[DFT-PBEsol] cobalt ruthenium nickel silicide Co3RuNi4Si4 (Pm, monoclinic): bulk modulus = 228 GPa
[MACE-MPA-0 (machine-learned potential)] zinc-blende AlN, Mo_Al center, 1/16 substitution: ΔE_sub = 4.53 eV
[MS-PBEl] intermetallic Au7AgIn2Sn2 (C2/m, monoclinic): D(E) averaged from about 0.4 eV below to about 0.4 eV above EF = 0.343 states/eV per atom
[DFT-r2SCAN] Li4La3SbO8 (I4mm, tetragonal): electron effective mass m* = 0.66 mₑ
[HISS] intermetallic Co4Pt3Mn2 (C2/m, monoclinic): magnetic moment per atom = 1.86 μB/atom
[PBEsol+DMFT] manganese gallium selenide Mn2Ga2Se5 (P-3m1, trigonal), sheet, N = 2 layers (remark: not the ground state): largest screened d-shell local moment in the paramagnetic phase = 4.482 μ_B, instantaneous d-shell moment (maximum over sites) = 4.527 μ_B
[DFT-PBEsol] intermetallic Mg3HfNi4 (P4/mmm, tetragonal): lowest optical-branch frequency at the BZ center (negative for an imaginary mode) = 71.67 cm-1
[r²SCAN+rVV10] AgCrP2S6 (P2/c), sheet, 1 layer (remark: not the ground state): ionization potential (IP) = 6.28 eV
[DFT-PBEsol] TaCo2Al (Fm-3m), (110) surface, 4.2 Å film: D(E) averaged from about 0.2 eV below to about 0.2 eV above EF = 1.105 states/eV per atom, maximum site-projected spin moment = 0.000 μ_B
[DFT-r2SCAN] titanium aluminum nitride TiAlN (I-4m2, tetragonal), vanadium-for-Ti substitution, 1/10 substitution: unit-cell parameter c = 8.097 Å, average distance from the dopant site to its 3 nearest neighbors = 1.975 Å, ΔV_atom/V_atom = -0.656 %
[DFT-PBEsol] intermetallic Hf2NiCu3Al2 (P3m1, trigonal), (11-20) facet, 4.1-Å-thick slab: D(E) averaged from about 0.2 eV below to about 0.2 eV above EF = 0.732 states/eV per atom
[MS0] intermetallic IrPdZnSn (I-4m2, tetragonal): D(E) averaged from about 0.2 eV below to about 0.2 eV above EF = 0.314 states/eV per atom, average Fermi velocity = 7.580 10⁵ m/s
[MACE-MPA-0 (machine-learned potential)] Hf3Ru3Ge2Si (P-62m, hexagonal): bulk modulus = 216 GPa
[SOGGA] barium iridium oxide Ba6IrO2 (C2/m, monoclinic), (010) facet, 8.7-Å-thick slab: work function Φ = 2.20 eV
[DFT-PBEsol] La2Sc2Ge2N (I4/mmm, tetragonal), La_Sc^{0} center, 35-atom host supercell, chemical potentials taken from the elemental phases: formation enthalpy = 1.89 eV
[DFT-r2SCAN] gold gallium selenide AuGaSe2 (P4_2/m, tetragonal): formation energy per atom = -0.44 eV atom⁻¹
[PET-OMat-S (machine-learned potential)] Ba4V2Se5S3 (P1): formation energy per atom = -1.52 eV atom⁻¹
[EAM (force field)] intermetallic TiTaW (P3m1, trigonal): cell volume per atom = 17.3 Å³ per atom
[DFT-HSE06] Hf2Ge (I4/mcm), V substituting for Ge, 1 in 8: ΔE_sub = 3.72 eV
[DFT-HSE06] TaNbC2 (P-6m2) (remark: doubtful: the k-mesh, or the interpolation on it, may be too coarse): D(E) averaged from about 0.4 eV below to about 0.4 eV above EF = 0.315 states/eV per atom
[DFT-r2SCAN] hafnium germanide Hf3Ge (P1, triclinic), Ge_i^{0} center, cell size N_atoms = 32: D(E) averaged from about 0.4 eV below to about 0.4 eV above EF = 0.628 states/eV per atom
[DFT-PBEsol] SnGe5Se3Te3 (Cm): calculated E_gap (HOMO-LUMO) = 0.149 eV
[MACE-MPA-0 (machine-learned potential)] barium iridium gallium oxide BaIrGaO6 (P312, trigonal), (11-20) facet, 10.4-Å-thick slab: surface formation energy = 0.57 J m⁻²
[DFT-r2SCAN] Cd2Zn4S3Se3 (Pm, monoclinic), I_Se center (site 2 of 3), 1/6 substitution: cell parameter a = 7.061 Å, cell length b = 3.997 Å, unit-cell parameter c = 10.10 Å, average distance from the dopant site to its 4 nearest neighbors = 2.937 Å, ΔV_atom/V_atom = 3.466 %